Computed values

InGaZnO4 in the amorphous phase, O atom (bonded to 1 In, 1 Ga and 1 Zn; 3.14 Å from the defect) at interstitial H (charge +1; as a hydroxyl; nearest metals Ga at 2.3 Å, In at 2.7 Å, In at 2.8 Å, Ga at 2.8 Å and In at 3.0 Å)
functional: LAK on r2SCAN geometries
remark: such values missed their lab check; a learned potential made the glass
quadrupole coupling C_Q of ¹⁷O: 4.10 MHz